Computed values

[LAK on r²SCAN geometries] amorphous mixed oxide of indium, gallium and zinc in the atomic proportions 2:2:1, O atom (bonded to 1 In, 1 Ga and 2 Zn; 3.01 Å from the defect) at interstitial H (charge -1; as H on metal; nearest metals Zn at 1.6 Å, In at 2.3 Å, In at 2.6 Å, Ga at 3.4 Å and In at 3.6 Å) (remark: such values missed their lab check; a learned potential made the glass; usually not the lowest form at this charge): ¹⁷O quadrupolar coupling constant C_Q = 2.22 MHz
[r2SCAN meta-GGA] amorphous In-Ga-Zn oxide (In:Ga:Zn = 3:1:2), O atom (bonded to 2 In and 2 Zn; 3.67 Å from the defect) at an O vacancy (charge 0; the missing O was bonded to 2 In and 2 Zn; nearest metals Zn at 1.7 Å, In at 2.0 Å, Zn at 2.3 Å, In at 2.5 Å and In at 3.2 Å) (remark: such values missed their lab check; a learned potential made the glass; it may ionize in a larger cell): ¹⁷O quadrupolar coupling constant C_Q = 3.01 MHz, EFG tensor asymmetry = 0.19
[r2SCAN meta-GGA] amorphous mixed oxide of indium, gallium and zinc in the atomic proportions 2:1:1, O atom (bonded to 2 In, 1 Ga and 1 Zn at 1.93 to 2.42 Å), defect-free, melt-quenched sample 4 (remark: such values missed their lab check; a learned potential made the glass): ¹⁷O quadrupolar coupling constant C_Q = -1.94 MHz, EFG tensor asymmetry = 0.88
[r2SCAN meta-GGA] a-In-Ga-O (cation ratio In:Ga = 1:2), O atom (bonded to 2 In and 1 Ga; 3.75 Å from the defect) at an O vacancy holding two H (charge +2; as one H on metal and a hydroxyl; the missing O was bonded to 1 In and 2 Ga; nearest metals Ga at 1.8 Å, In at 2.1 Å, Ga at 2.2 Å, In at 3.3 Å and Ga at 3.6 Å) (remark: such values missed their lab check; a learned potential made the glass; the structure isn't a minimum in HSE06): ¹⁷O quadrupolar coupling constant C_Q = 5.01 MHz, EFG tensor asymmetry = 0.72
[r2SCAN meta-GGA] a-In-Zn-O (cation ratio In:Zn = 5:1), O atom (bonded to 4 In at 2.15 to 2.26 Å), defect-free, melt-quenched sample 2 (remark: such values missed their lab check; a learned potential made the glass; the sign means little, as η is near 1): ¹⁷O quadrupolar coupling constant C_Q = -1.76 MHz, EFG tensor asymmetry = 0.92
[LAK on r²SCAN geometries] a-In-Zn-O (cation ratio In:Zn = 1:3), O atom (bonded to 5 Zn; 2.83 Å from the defect) at an O vacancy holding one H (charge -1; as H on metal; the missing O was bonded to 1 In and 3 Zn; nearest metals Zn at 1.9 Å, Zn at 2.0 Å, Zn at 2.1 Å, In at 2.1 Å and Zn at 3.0 Å) (remark: such values missed their lab check; a learned potential made the glass; it may ionize in a larger cell; metals trap two of the electrons, and in HSE06 such forms are almost never as stable as charge +1): ¹⁷O quadrupolar coupling constant C_Q = -3.00 MHz
[r2SCAN meta-GGA] low-density amorphous structure of InGaZnO4 at 5.53 grams per cubic centimetre, O atom (bonded to 1 Ga and 2 Zn; 3.23 Å from the defect) at interstitial H (charge -1; as H on metal; nearest metals Zn at 1.7 Å, Zn at 1.7 Å, Ga at 3.3 Å, Zn at 3.5 Å and In at 3.7 Å) (remark: such values missed their lab check; a learned potential made the glass; usually not the lowest form at this charge): ¹⁷O quadrupolar coupling constant C_Q = 5.66 MHz, EFG tensor asymmetry = 0.47
[HSE06 on r²SCAN geometries] a-In-Ga-O (cation ratio In:Ga = 3:1), O atom (bonded to 3 In and 1 Ga; 3.87 Å from the defect) at interstitial H (charge +1; as a hydroxyl; nearest metals In at 2.6 Å, In at 2.7 Å, In at 2.8 Å, Ga at 2.9 Å and In at 3.5 Å) (remark: such values missed their lab check; a learned potential made the glass): ¹⁷O quadrupolar coupling constant C_Q = -2.87 MHz
[r2SCAN meta-GGA] amorphous mixed oxide of indium, gallium and zinc in the atomic proportions 1:3:2, O atom (bonded to 2 Ga and 1 Zn; 3.28 Å from the defect) at an O vacancy (charge +2; the missing O was bonded to 2 In and 2 Zn; nearest metals In at 2.0 Å, In at 2.2 Å, Zn at 2.7 Å, Zn at 3.2 Å and Zn at 3.7 Å) (remark: such values missed their lab check; a learned potential made the glass): ¹⁷O quadrupolar coupling constant C_Q = 5.94 MHz, EFG tensor asymmetry = 0.37
[r²SCAN with semicore states] a-In-Ga-O (cation ratio In:Ga = 1:1), O atom (bonded to 2 In and 1 Ga at 1.84 to 2.25 Å), defect-free, melt-quenched sample 4 (remark: such values missed their lab check; a learned potential made the glass): ¹⁷O quadrupolar coupling constant C_Q = 5.61 MHz
[LAK on r²SCAN geometries] amorphous mixed oxide of indium, gallium and zinc in the atomic proportions 4:2:3, O atom (bonded to 2 In and 1 Ga; 3.24 Å from the defect) at interstitial H (charge -1; as a hydroxyl; nearest metals Zn at 2.3 Å, Zn at 2.3 Å, Zn at 2.5 Å, In at 2.7 Å and In at 3.1 Å) (remark: such values missed their lab check; a learned potential made the glass; it may ionize in a larger cell; metals trap two of the electrons, and in HSE06 such forms are almost never as stable as charge +1): ¹⁷O quadrupolar coupling constant C_Q = 5.12 MHz
[LAK on r²SCAN geometries] a-In-Zn-O (cation ratio In:Zn = 2:1), O atom (bonded to 2 In and 2 Zn; to 1 In and 2 Zn without the defect; 3.06 Å from the defect) at interstitial H (charge -1; as a hydroxyl; nearest metals Zn at 2.3 Å, Zn at 2.5 Å, In at 2.7 Å, In at 2.9 Å and In at 2.9 Å) (remark: such values missed their lab check; a learned potential made the glass; it may ionize in a larger cell; metals trap two of the electrons, and in HSE06 such forms are almost never as stable as charge +1; includes a lasting rearrangement of the glass): ¹⁷O quadrupolar coupling constant C_Q = -2.40 MHz
[HSE06 on r²SCAN geometries] amorphous In-Ga-Zn oxide (In:Ga:Zn = 5:1:3), O atom (bonded to 2 In and 1 Zn; to 2 In and 2 Zn without the defect; 1.64 Å from the defect) at interstitial H (charge +1; as a hydroxyl; nearest metals Zn at 2.4 Å, In at 2.7 Å, In at 2.9 Å, In at 2.9 Å and In at 2.9 Å) (remark: such values missed their lab check; a learned potential made the glass; includes a lasting rearrangement of the glass): ¹⁷O quadrupolar coupling constant C_Q = 3.55 MHz
[LAK on r²SCAN geometries] a-In-Zn-O (cation ratio In:Zn = 1:5), O atom (bonded to 1 In and 3 Zn at 1.97 to 2.11 Å), defect-free, melt-quenched sample 2 (remark: such values missed their lab check; a learned potential made the glass): ¹⁷O quadrupolar coupling constant C_Q = 1.90 MHz
[LAK on r²SCAN geometries] amorphous mixed oxide of indium, gallium and zinc in the atomic proportions 1:2:1, O atom (bonded to 2 In and 2 Ga at 1.88 to 2.41 Å), defect-free, melt-quenched sample 2 (remark: such values missed their lab check; a learned potential made the glass): ¹⁷O quadrupolar coupling constant C_Q = 3.36 MHz
[LAK on r²SCAN geometries] amorphous mixed oxide of indium, gallium and zinc in the atomic proportions 10:1:1, O atom (bonded to 4 In; 2.69 Å from the defect) at an O vacancy holding two H (charge +2; as one H on metal and a hydroxyl; the missing O was bonded to 4 In; nearest metals In at 2.1 Å, In at 2.2 Å, In at 2.3 Å, In at 2.3 Å and In at 3.4 Å) (remark: such values missed their lab check; a learned potential made the glass; the sign means little, as η is near 1): ¹⁷O quadrupolar coupling constant C_Q = -1.38 MHz
[HSE06 on r²SCAN geometries] amorphous form of Ga2O3, O atom (bonded to 3 Ga at 1.87 to 1.93 Å) (the lower in coupling of 2 such), defect-free, melt-quenched sample 1 (remark: such values missed their lab check; a learned potential made the glass): ¹⁷O quadrupolar coupling constant C_Q = 6.05 MHz
[r2SCAN meta-GGA] amorphous mixed oxide of indium, gallium and zinc in the atomic proportions 1:3:6, O atom (bonded to 4 Zn; 2.98 Å from the defect) at an O vacancy holding one H (charge +1; as H on metal; the missing O was bonded to 1 In, 2 Ga and 1 Zn; nearest metals Ga at 1.8 Å, Zn at 1.9 Å, In at 2.6 Å, Ga at 2.9 Å and Ga at 3.3 Å) (remark: such values missed their lab check; a learned potential made the glass; includes a lasting rearrangement of the glass): ¹⁷O quadrupolar coupling constant C_Q = 1.57 MHz, EFG tensor asymmetry = 0.68
[LAK on r²SCAN geometries] amorphous form of In2O3, O atom (bonded to 4 In at 2.12 to 2.26 Å), defect-free, melt-quenched sample 4 (remark: such values missed their lab check; a learned potential made the glass): ¹⁷O quadrupolar coupling constant C_Q = 1.48 MHz
[r2SCAN meta-GGA] amorphous mixed oxide of indium, gallium and zinc in the atomic proportions 1:1:2, O atom (bonded to 1 Ga and 2 Zn; 3.32 Å from the defect) at an O vacancy (charge 0; the missing O was bonded to 2 In and 2 Zn; nearest metals Zn at 1.7 Å, In at 1.7 Å, In at 2.3 Å, Zn at 3.0 Å and Ga at 3.5 Å) (remark: such values missed their lab check; a learned potential made the glass; the structure isn't a minimum in HSE06): ¹⁷O quadrupolar coupling constant C_Q = 3.04 MHz, EFG tensor asymmetry = 0.62
[HSE06 on r²SCAN geometries] a-In-Ga-O (cation ratio In:Ga = 2:1), O atom (bonded to 3 In and 1 Ga at 1.93 to 2.45 Å), defect-free, melt-quenched sample 2 (remark: such values missed their lab check; a learned potential made the glass): ¹⁷O quadrupolar coupling constant C_Q = 3.61 MHz
[LAK on r²SCAN geometries] amorphous mixed oxide of indium, gallium and zinc in the atomic proportions 2:1:2, O atom (bonded to 4 In and 1 Zn; 3.65 Å from the defect) at an O vacancy (charge +2; the missing O was bonded to 2 Ga and 1 Zn; nearest metals Zn at 2.1 Å, Ga at 2.3 Å, Ga at 2.8 Å, Zn at 3.1 Å and In at 3.1 Å) (remark: such values missed their lab check; a learned potential made the glass): ¹⁷O quadrupolar coupling constant C_Q = -2.03 MHz
[LAK on r²SCAN geometries] amorphous mixed oxide of indium, gallium and zinc in the atomic proportions 2:3:1, O atom (bonded to 3 Ga; 3.38 Å from the defect) at interstitial H (charge -1; as H on metal; nearest metals Zn at 1.6 Å, Ga at 2.6 Å, Ga at 2.7 Å, Ga at 3.1 Å and Ga at 3.1 Å) (remark: such values missed their lab check; a learned potential made the glass; usually not the lowest form at this charge): ¹⁷O quadrupolar coupling constant C_Q = 3.96 MHz
[HSE06 on r²SCAN geometries] amorphous mixed oxide of indium, gallium and zinc in the atomic proportions 3:1:1, O atom (bonded to 2 In and 1 Ga at 1.83 to 2.18 Å), defect-free, melt-quenched sample 2 (remark: such values missed their lab check; a learned potential made the glass): ¹⁷O quadrupolar coupling constant C_Q = 3.97 MHz